DFT results

Within HSE06-D3//r²SCAN+rVV10, Zr(NMe2)4 adsorbed on β-Si3N4(0001) with 6.0 OH and 6.0 NH per nm² (coverage 0.67 per nm², reacted: ZrC8H25N4 (with H from the surface, on O)) (remark: not checked against measurements; the surface is metastable, as it has a lower form; other products may be lower) is found to have a reactive adsorption energy relative to the gas-phase molecule (negative = exothermic) of -2.13 eV.
SiH2I2 on fluorinated anatase-phase TiO2(101) with terminal and bridging F densities of 5.2 and 5.2 nm⁻² (coverage 0.86 per nm², reacted: split into SiH2FI (with F from the surface, unbound) and I (on Ti), 1 I-Si bond opened) was studied in RPBE-D3//r²SCAN+rVV10 (remark: not checked against measurements; other products may be lower), where its reactive adsorption energy relative to the gas-phase molecule (negative = exothermic) equals -0.65 eV.